First-principles data

We ran HSE06 on In3Ga3As2Se6 (P2, no. 3) and found that its calculated minimum direct band gap is 1.34 eV and its bandgap calculated with spin–orbit coupling (SOC) is 1.28 eV.
We ran r²SCAN on the (11-23) surface of Nb5N6 (P63/mcm) and found that its surface energy per unit area is 2.1 J/m2.